Calculated properties

monoclinic HfO2 (space group P21/c), (O_i–Si_Hf) defect complex, charge +1, spin 1/2, about C1 symmetry by PBEsol on HSE06 geometries -> N↑ − N↓ summed over all Hf atoms 0.00 electrons, N↑ − N↓ summed over all O atoms 1.00 electrons, N↑ − N↓ summed over all Si atoms -0.01 electrons